near-interface interstitial H atom in the pseudomorphic Al0.25Ga0.75As-on-GaAs(001) stack, interface 1, 5.7 Å into the GaAs, charge-dependent bonding: 1 As + 1 Ga (q = +1), 1 Ga (q = -1) by TASK (remark: one site in one model; shallow levels aren't counted; its depth differs with its charge) → stable charge with the Fermi level at the VBM of GaAs 1 e, stable charge with the Fermi level at the CBM of GaAs -1 e
substitutional Ga on the As site near the interface of HfO2 on GaAs(110), interface 1 (HfO2 on the upper (110) face of GaAs), 3.1 Å into GaAs, bonded to 4 Ga by TASK (remark: one site in one model; shallow levels aren't counted) → stable charge with the Fermi level at the VBM of GaAs 0.00 e, stable charge with the Fermi level at the CBM of GaAs -2 e
As vacancy decorated with 2 H near the interface of Al2O3 on an As-terminated GaAs(001) substrate, top interface Al2O3/GaAs(001) with As termination, no. 1, 0.7 Å on the GaAs side by HSE06 (remark: one site in one model; shallow levels aren't counted) → stable charge with the Fermi level at the VBM of GaAs 1 e, stable charge with the Fermi level at the CBM of GaAs -1 e